{"formula": "orthorhombic GeSi2O6", "sg": "C222", "xc": "DFT-PBEsol", "lattice parameter a [angstrom]": 5.143, "b [angstrom]": 9.049, "lattice parameter c [angstrom]": 5.669, "ρ [g cm⁻³]": 2.830, "mean distance to the closest neighbouring atom [angstrom]": 1.630, "minimum distance from Si to its nearest neighbors [angstrom]": 1.615}
{"formula": "monoclinic RuPtNi2Si4", "sg": "Pm", "case": "+3% [100] uniaxial strain", "xc": "DFT-PBE", "lattice parameter a [angstrom]": 5.687, "b [angstrom]": 3.134, "lattice parameter c [angstrom]": 6.069, "ρ [g cm⁻³]": 8.073, "mean distance to the closest neighbouring atom [angstrom]": 2.362, "minimum distance from Pt to its nearest neighbors [angstrom]": 2.404}
{"formula": "HfSiO4", "sg": "Cmmm", "experiment": "HfSiO4 (phase not stated): density = 6.97 g/cm³", "xc": "DFT (LDA)", "lattice parameter a [angstrom]": 6.294, "b [angstrom]": 6.456, "lattice parameter c [angstrom]": 2.927, "ρ [g cm⁻³]": 7.555, "mean distance to the closest neighbouring atom [angstrom]": 1.836}
{"formula": "Zn4S3Se", "sg": "P3m1", "xc": "DFT-PBE", "lattice parameter a [angstrom]": 3.900, "lattice parameter c [angstrom]": 25.52, "ρ [g cm⁻³]": 4.313, "mean distance to the closest neighbouring atom [angstrom]": 2.371, "minimum distance from S to its nearest neighbors [angstrom]": 2.352, "maximum distance from S to its first-shell neighbors [angstrom]": 2.378}
{"formula": "monoclinic SnSi3CGe3", "sg": "Cm", "xc": "DFT-PBEsol", "lattice parameter a [angstrom]": 12.55, "b [angstrom]": 3.779, "lattice parameter c [angstrom]": 6.650, "ρ [g cm⁻³]": 4.623, "mean distance to the closest neighbouring atom [angstrom]": 2.196, "conventional unit-cell parameter β [degrees]": 99.64}
{"formula": "BiPN2F2", "case": "sheet", "xc": "DFT-PBEsol", "remark": "doubtful", "lattice parameter a [angstrom]": 5.021, "b [angstrom]": 5.982}
{"formula": "Lu4PdGe8", "sg": "Pmm2", "case": "at 10 GPa", "xc": "DFT-PBEsol", "lattice parameter a [angstrom]": 3.793, "b [angstrom]": 3.855, "lattice parameter c [angstrom]": 15.44, "ρ [g cm⁻³]": 10.20, "mean distance to the closest neighbouring atom [angstrom]": 2.605, "minimum distance from Pd to its nearest neighbors [angstrom]": 2.353}
{"formula": "monoclinic ordered Si2.5Ge0.5P4", "sg": "Pm", "case": "+1.5% (010) biaxial strain", "xc": "DFT-PBE", "lattice parameter a [angstrom]": 9.752, "b [angstrom]": 3.590, "lattice parameter c [angstrom]": 9.775, "ρ [g cm⁻³]": 2.575, "mean distance to the closest neighbouring atom [angstrom]": 2.269, "minimum distance from Ge to its nearest neighbors [angstrom]": 2.351}
{"formula": "Ga4PBi2Sb", "sg": "I-42m", "xc": "DFT-PBEsol", "lattice parameter a [angstrom]": 6.031, "lattice parameter c [angstrom]": 12.12, "ρ [g cm⁻³]": 6.403, "mean distance to the closest neighbouring atom [angstrom]": 2.510, "minimum distance from P to its nearest neighbors [angstrom]": 2.398, "maximum distance from P to its first-shell neighbors [angstrom]": 2.398}
{"formula": "monoclinic HfZrN", "sg": "Pm", "xc": "DFT-r2SCAN", "lattice parameter a [angstrom]": 5.390, "b [angstrom]": 3.269, "lattice parameter c [angstrom]": 10.69, "ρ [g cm⁻³]": 10.00, "mean distance to the closest neighbouring atom [angstrom]": 2.237, "conventional unit-cell parameter β [degrees]": 90.60}
{"formula": "orthorhombic ordered Ga0.5Al0.5N", "sg": "Pmn2_1", "case": "-1.5% (100) biaxial strain", "xc": "DFT-PBEsol", "lattice parameter a [angstrom]": 3.179, "b [angstrom]": 5.368, "lattice parameter c [angstrom]": 5.016, "ρ [g cm⁻³]": 4.839, "mean distance to the closest neighbouring atom [angstrom]": 1.890, "minimum distance from N to its nearest neighbors [angstrom]": 1.871}
{"formula": "hexagonal MoTaS4", "sg": "P-6m2", "case": "pressurized to 1 GPa", "xc": "PBE+D3(BJ)", "lattice parameter a [angstrom]": 3.217, "lattice parameter c [angstrom]": 11.85, "ρ [g cm⁻³]": 6.332, "mean distance to the closest neighbouring atom [angstrom]": 2.430, "avg. NN distance at the Ta site (6 neighbors) [angstrom]": 2.448}
{"formula": "hexagonal WSiC2", "sg": "P6_3mc", "case": "-1.5% (0001) biaxial strain", "xc": "DFT-PBE", "lattice parameter a [angstrom]": 3.059, "lattice parameter c [angstrom]": 11.37, "ρ [g cm⁻³]": 8.505, "mean distance to the closest neighbouring atom [angstrom]": 1.930, "minimum distance from W to its nearest neighbors [angstrom]": 2.039, "maximum distance from W to its first-shell neighbors [angstrom]": 2.121}
{"formula": "ordered MoS0.5Se1.5", "case": "freestanding sheet, +0.8% uniaxial strain along the shortest lattice vector", "xc": "DFT-PBEsol", "lattice parameter a [angstrom]": 3.262, "b [angstrom]": 5.590, "mean distance to the closest neighbouring atom [angstrom]": 2.453, "distance between the outermost atomic planes [angstrom]": 3.374, "minimum distance from Mo to its nearest neighbors [angstrom]": 2.386, "maximum distance from Mo to its first-shell neighbors [angstrom]": 2.523}
{"formula": "orthorhombic TaMo2ReS8", "sg": "Pmm2", "case": "-1% (010) biaxial strain", "xc": "PBE+D3(BJ)", "lattice parameter a [angstrom]": 3.132, "b [angstrom]": 12.15, "lattice parameter c [angstrom]": 5.423, "ρ [g cm⁻³]": 6.563, "mean distance to the closest neighbouring atom [angstrom]": 2.394, "minimum distance from S to its nearest neighbors [angstrom]": 2.387}
{"formula": "orthorhombic HfZrSi2Se8", "sg": "Pmm2", "case": "pressurized to 7.5 GPa", "xc": "DFT-PBEsol", "lattice parameter a [angstrom]": 3.447, "b [angstrom]": 5.005, "lattice parameter c [angstrom]": 13.97, "ρ [g cm⁻³]": 6.598, "mean distance to the closest neighbouring atom [angstrom]": 2.459}